compound; system; method; remark; result
amorphous InGaZnO4; "O atom (bonded to 3 Ga; 3.95 Å from the defect) at an O vacancy holding one H (charge +1; as H on metal; the missing O was bonded to 1 In and 2 Zn; nearest metals Zn at 2.0 Å, In at 2.1 Å, Zn at 2.3 Å, Ga at 2.8 Å and Ga at 3.0 Å)"; HSE06 on r2SCAN geometries; "such values missed their lab check; a learned potential made the glass"; ¹⁷O C_Q 5.49 MHz
hydroxylated low-cristobalite SiO2(101) with 4.9 non-geminal silanols per nm²; "etch step (*NH)2(*O)SiF + HF(g) → (*NH)(*O)SiF2···*NH2 (HF adding across the Si-N back bond; NH in place of two of the site's O neighbours), 1.63 nm² cell"; transition-state theory on r2SCAN+rVV10; "this method missed its lab check on barriers; a lower path may exist"; "log10(rate/s⁻¹) per free site, from the gas at 1 Torr and 25 °C -2.8; log10(rate/s⁻¹) per free site, from the gas at 1 Torr and 250 °C -0.7; log10(rate/s⁻¹) per free site, from the gas at 1 Torr and 600 °C 0.5; base-10 logarithm of the forward rate constant in s⁻¹ at 25 °C, with the adsorbed state as the initial state -2.0; base-10 logarithm of the forward rate constant in s⁻¹ at 250 °C, with the adsorbed state as the initial state 4.4; base-10 logarithm of the forward rate constant in s⁻¹ at 600 °C, with the adsorbed state as the initial state 7.8"